Q: What does r2SCAN meta-GGA give for PtRh4 in I4/m?
A: The density of electronic states g(E) within roughly 0.2 eV on either side of the Fermi level is 1.385 states/eV per atom, the polycrystalline shear modulus in the Voigt-Reuss-Hill approximation is 149.1 GPa, the E_Hill is 380.0 GPa, the C11 is 456.5 GPa, the C12 is 180.4 GPa and the C13 is 205.4 GPa.

Q: What does HSE06 hybrid DFT give for ScGe2BiTe5 in P3m1 (biaxially strained by -3% in the (0001) plane)?
A: The calculated direct band gap is 0.966 eV.

Q: What does LC-ωPBE give for yttrium(III) fluoride (YF3) in P6_3/mmc?
A: The calculated direct band gap is 15.96 eV.

Q: What does r2SCAN meta-GGA give for Sr2GeO2Te2 in C2/m?
A: The mean Te-site bond distance (CN = 2) is 2.916 Å.

Q: What does MACE-MPA-0 (machine-learned potential) give for Pb3SnMgTe5 in R3m?
A: The lowest optical-branch frequency at the BZ center (negative for an imaginary mode) is 30.24 cm⁻¹.

Q: What does GGA-PBEsol give for RhNi3Cu4 in I4/mmm (external pressure of 10 GPa)?
A: The net magnetization is 0.14 μB per atom.

Task: estimate the r2SCAN meta-GGA result for CoAg4Cu3 in P3m1 (biaxially strained by -1.5% in the (10-10) plane).
Answer: density of electronic states g(E) within roughly 0.2 eV on either side of the Fermi level 0.382 states/eV per atom, spin polarization around the Fermi energy -28.73 %, max. atomic spin moment m_s 2.046 Bohr magnetons, strain energy 3.050 meV per atom and average in-plane stress (tensile positive) -2.497 GPa

Task: estimate the GGA-PBEsol result for CoCu2Sn4 in C2/m.
Answer: lowest optical-branch frequency at the BZ center (negative for an imaginary mode) 79.41 cm⁻¹

Q: What does DFT-LDA give for Pd3Co in P63/mmc?
A: The density of electronic states g(E) within roughly 0.2 eV on either side of the Fermi level is 1.433 states/eV per atom, the spin polarization around the Fermi energy is -72.20 % and the max. atomic spin moment m_s is 2.104 Bohr magnetons.
In the lab, Pd3Co (phase not stated) shows an ordered moment of 2 μB (for Co, neutron diffraction).

Q: What does HSE03 give for CuMoO4 in Cmcm?
A: The net magnetization is 0.17 μB per atom.

Task: estimate the r²SCAN+SOC result for CSi3 in P-4m2 (remark: doubtful: it includes the strain energy of another functional's geometry).
Answer: enthalpy of formation 0.23 eV per atom

Q: What does r2SCAN meta-GGA give for SnSi4Ge4C in Cm (biaxially strained by +0.75% in the (100) plane)?
A: The lattice constant a is 20.00 Å, the b lattice parameter is 3.831 Å, the unit cell dimension c is 5.463 Å, the calculated density is 4.395 g/cm3, the nearest-neighbor distance averaged over all atoms is 2.248 Å and the shortest center-to-vertex distance in the Ge coordination polyhedron is 2.372 Å.

Task: estimate the PET-OMAD-S (machine-learned potential) result for Pb2CdSn3S6 in C2/m (uniaxial [100] strain of -3%).
Answer: atomic volume 23.5 Å3/atom

Q: What does HSE06 hybrid DFT give for Os6BSi2 in P-62m?
A: The calculated energy band gap is 0.00 eV.

Task: estimate the GGA-PBEsol result for TaAg in P4/nmm.
Answer: density of electronic states g(E) within roughly 0.2 eV on either side of the Fermi level 0.813 states/eV per atom and mean carrier speed at the Fermi energy 4.073 10⁵ m/s

Q: What does r²SCAN+D3(BJ) give for hafnium triselenide (HfSe3) in P2_1/m (biaxially strained by -2% in the (001) plane)?
A: The longest Hf bond length in the first coordination shell is 2.825 Å and the strain component in the direction normal to (001) is 0.947 %.

Q: What does GGA-PBEsol give for InAlP2 in P-4m2 (+1% uniaxial strain along [001])?
A: The lattice constant a is 3.993 Å, the unit cell dimension c is 5.725 Å, the calculated density is 3.706 g/cm3, the nearest-neighbor distance averaged over all atoms is 2.423 Å, the shortest center-to-vertex distance in the P coordination polyhedron is 2.387 Å and the longest P bond length in the first coordination shell is 2.530 Å.

Q: What does r²SCAN+SOC give for CoPtPd2Si5 in P3m1?
A: The calculated energy band gap is 0.00 eV.

Task: estimate the GGA-PBEsol result for CuAgAl2S2Te2 in P1 (P1 ordering, 58% unlike pairs).
Answer: energy relative to the P1 ordering with 67% unlike pairs 17.28 meV per atom

Q: What does HSE06 hybrid DFT give for nickel ditelluride (NiTe2) in P6_3/mmc (remark: doubtful: it includes the strain energy of another functional's geometry)?
A: The enthalpy of formation is -0.15 eV per atom.
Experimentally, NiTe2 (P-3m1) has a formation enthalpy of -21 kcal/mol (298 K).

Task: estimate the SevenNet-l3i5 (machine-learned potential) result for SrScPt2Ga2 in P-3m1.
Answer: enthalpy of formation -0.94 eV per atom

Q: What does evGW0@r²SCAN give for Hg2Be3Se3Te2 in Cm?
A: The calculated energy band gap is 1.51 eV.

Q: What does GGA-PBEsol give for ferroelectric lithium metaniobate?
A: The lowest optical-branch frequency at the BZ center (negative for an imaginary mode) is 148.2 cm⁻¹, the relative permittivity ε_r (electronic contribution, averaged over directions) is 5.483, the polarization-averaged long-wavelength refractive index is 2.342 and the birefringence n_∥ − n_⊥ relative to the optic axis is -0.036.
Experimentally, it has an electronic permittivity of 4.5 (single crystal, at 1060 nm, square of refractive index at 1.06 um), a refractive index of 2.21 (at 1550 nm) and a size of the birefringence of 0.0898 (single crystal, at 650 nm).

Task: estimate the GGA-PBEsol result for Sr2Y2O2S3 in C2/m (on the lattice of Sr2Bi2O2S3) (remark: doubtful).
Answer: harmonic mean of the directional hole effective masses 0.620 m0

Q: What does SevenNet-l3i5 (machine-learned potential) give for Mg2ScVO6 in R3?
A: The C44 is 54.85 GPa, the isotropic Poisson ratio (VRH) is 0.301, the speed of sound (longitudinal, polycrystalline) is 7.653 km s⁻¹, the polycrystalline shear wave velocity is 4.080 km s⁻¹ and the elastic Debye temperature θ_D is 613.7 K.

Task: estimate the RPA@r²SCAN result for GeTiO3 in Pm-3m.
Answer: enthalpy of formation -2.05 eV per atom

Task: estimate the r2SCAN meta-GGA result for Ti4CuAl in P4/mmm.
Answer: atomic volume 16.0 Å3/atom

Task: estimate the r2SCAN meta-GGA result for Mn2IrO4 in Imma (Imma ordering, 46% unlike pairs) (remark: not the ground state).
Answer: max. atomic spin moment m_s 4.332 Bohr magnetons and total-energy difference E − E(ordered Cmmm) 66.02 meV per atom

Task: estimate the r2SCAN meta-GGA result for RhPd3 in C2/m.
Answer: calculated energy band gap 0.00 eV

Q: What does HISS+SOC give for ordered LaAgAl0.5In0.5Ga2 in Pmm2?
A: The atomic volume is 21.4 Å3/atom.

Q: What does PBEsol+DMFT give for Fe5B2Si in I4/mcm (+2.4% uniaxial strain along [100])?
A: The largest long-lived d-shell local moment in the paramagnetic state is 1.201 Bohr magnetons, the maximum short-time (τ = 0) d-shell moment is 2.054 Bohr magnetons and the quasiparticle mass renormalisation is 2.643.

Q: What does r2SCAN meta-GGA give for MgLa3O in Pm-3m (uniaxial [001] strain of +1%)?
A: The atomic volume is 27.0 Å3/atom.